Ag4Au4Al (space group Cm, monoclinic) was studied in DFT-r2SCAN, where its bulk elastic modulus equals 125 GPa. A phosphorus substitutional on vanadium in palmierite-type Sr3V2O8 (1 out of 8) was studied in DFT-HSE06, where its substitutional energy equals -0.29 eV. Within v2-sregTM, Bi substituting for Mg in MgTiF6 (space group Fm-3m) (1 in 4) is found to have a total magnetic moment per cell of 1 μ_B and a maximum atom-resolved spin moment of 0.305 μ_B. A neutral vacancy on the nickel sublattice (6-fold site) in La2Ni3Ga2 (space group P2_1/m, monoclinic) (28-atom host supercell) was studied in optPBE-vdW, where its density of states within about 0.4 eV of the Fermi energy equals 0.657 states/eV per atom. Within DFT-HSE06, the (11-20) SrGeF surface (space group R-3m, rhombohedral) (t_film = 8.1 Å) is found to have an E_vac − E_VBM of 3.44 eV. Te substituting for Sb (site 4 of 4) in Ga5Al2Sb7 (space group I-4m2) (1 in 14) was studied in PET-OMAD-S+D3(BJ) (machine-learned potential), where its substitutional energy equals -0.09 eV. the (010) Mn2B surface (space group Fddd, orthorhombic) (t_film = 3.5 Å) was studied in DFT-r2SCAN, where its density of states within about 0.2 eV of the Fermi energy equals 0.554 states/eV per atom, its spin polarization near EF equals 5.05 % and its maximum atom-resolved spin moment equals 3.363 μ_B. Se substituting for P (site 3 of 4) in InAl3P2As2 (space group R3m) (6.25% Se) was studied in DFT-PBEsol, where its theoretical largest energy gap near the Fermi level equals 0.941 eV and its theoretical HOMO-LUMO gap equals 0.000 eV. Within SevenNet-l3i5 (machine-learned potential), CrPdAu2 (space group P4/mmm) (remark: doubtful: it relaxed to a cell whose proportions differ from the given one's by over 8%) is found to have an elastic modulus C44 of 64.68 GPa, a Poisson's ratio νH in the Hill approximation of 0.377, a longitudinal sound speed in the polycrystalline material of 3.713 km/s, an aggregate shear-wave velocity VS of 1.649 km/s and a Debye temperature from elastic constants of 216.1 K. Neutral strontium on the antimony site (3-fold site) in Sr3Pd4Sb4 (space group Pmmm, orthorhombic) (33-atom host supercell) was studied in AM05, where its density of states within about 0.4 eV of the Fermi energy equals 0.337 states/eV per atom. A neutral vacancy on the vanadium sublattice in ZrVSe4 (space group P2_1, monoclinic) (24 atoms per supercell, pure elements as reference) was studied in DFT-r2SCAN (remark: doubtful: it includes the strain energy of another functional's geometry), where its formation energy E_f equals 3.25 eV. Pb2Si2GeC3 (space group Amm2) was studied in vdW-DF2, where its theoretical bandgap energy equals 0.00 eV. Within TASK, a tellurium substitutional on germanium in half-Heusler TiPtGe (space group F-43m, cubic) (dopant: Te, 12.5%) is found to have a theoretical largest energy gap near the Fermi level of 0.624 eV and a theoretical HOMO-LUMO gap of 0.000 eV. A lead substitutional on silicon (next to 4 Mn and 1 Si) in MnFeSi4 (space group P4/mmm, tetragonal) (1 out of 36) was studied in r2SCAN+rVV10 (remark: doubtful: it includes the strain energy of another functional's geometry), where its substitutional energy equals 2.83 eV. Mg2SiO4 (space group P-3m1, trigonal) was studied in DSH, where its theoretical largest energy gap near the Fermi level equals 8.926 eV and its theoretical HOMO-LUMO gap equals 8.926 eV. Experiment gives Mg2SiO4 (forsterite, Pnma) a band gap of 7.8 eV. Within DFT-r2SCAN, the (100) surface of Y4Ga2O (space group I4/mmm) (11.2 Å film) is found to have a surface energy of 1.17 J/m².